First-principles data

Formula  Symmetry  Theory  Result
monoclinic intermetallic PdPtCu$_3$  C2/m, No. 12  r2SCAN  mean Bader atomic volume of palladium 15.2 Å3; mean Bader atomic volume of platinum 17.0 Å3; mean Bader atomic volume of copper 11.0 Å3
trigonal intermetallic Mg$_3$PdCu$_2$  P$\bar{3}$m1, No. 164  r2SCAN  ρλ along the worst axis 9.47 ×10⁻¹⁶ Ω m²